First-principles data

Compound; Case; Functional; Remark; ε(+3/+2) − E_VBM, a-In2O3 [eV]
O vacancy whose neighbors include 2 N in place of 2 O, near the interface of a-HfO2 on a-In2O3; a-HfO2 side of interface 1, d = 2.0 Å; HSE06; "one site in one model; includes a wider rearrangement of the stack; this method missed its lab check"; 1.88